First-principles data

Q: What does MACE-MPA-0+D3(BJ) (machine-learned potential) give for LuTaO4 in I41/amd?
A: The energy of formation is -3.36 eV/atom.

Q: What does HSE12s give for Cr2Se2ClI in Pmm2 (+2% biaxial strain in the (001) plane)?
A: The largest spin moment on one atom is 3.218 μB.

Task: estimate the r²SCAN result for hexagonal BaRh3Cu2 in P6/mmm.
Answer: bulk modulus 130 GPa

Q: What does HSE06+D3(BJ) give for triclinic C18H12N6NiS4 in P-1 (pressurized to 1 GPa)?
A: The calculated smallest direct gap is 2.138 eV.

Q: What does GGA-PBEsol give for rhombohedral Co4MnVS8 in R3m (remark: doubtful)?
A: The volume is 14.3 Å³/atom.

Task: estimate the HSE result for CrGaF6 in R-3 (on the lattice of CrAlF6).
Answer: largest spin moment on one atom 2.856 μB

Task: estimate the rVV10 result for trigonal ZnSnSeTe in P3m1.
Answer: elastic constant C44 6.93 GPa and Poisson's ratio (Hill average) 0.324

Q: What does HSE give for triclinic BaBiSe3 in P-1 (remark: doubtful: it includes the strain energy of another functional's geometry)?
A: The energy of formation is -0.97 eV/atom.